First-principles data

quadruple perovskite Mn$_{4}$Cu$_{3}$CeO$_{12}$(100) slab, slab: large by DFT-r2SCAN => oxygen adsorption energy calculated with the r²SCAN functional 1.061 eV
HfPtSi(2 1 0) surface (Pnma, no. 62) by DFT-r2SCAN => oxygen adsorption energy calculated with the r²SCAN functional -2.07 eV, carbon adsorption energy calculated with the r²SCAN functional 2.16 eV, E$_{ads}$(C) − E$_{ads}$(O) (r2SCAN) 4.23 eV